DFT results

With r2SCAN meta-GGA, we obtain for orthorhombic La2O4Sr (space group Cmcm) a second-order elastic constant C44 of 52.3 GPa, a second-order elastic constant C55 of 3.4 GPa and a second-order elastic constant C66 of 27.0 GPa. Calculations on ZrGe2 (space group Cmcm) with r2SCAN meta-GGA yield a Zr 4d partial density of states at the Fermi level per eV per Zr atom of 0.39, a Ge 4s partial density of states at the Fermi level per eV per Ge atom of 0.047 and a Ge 4p partial density of states at the Fermi level per eV per Ge atom of 0.13.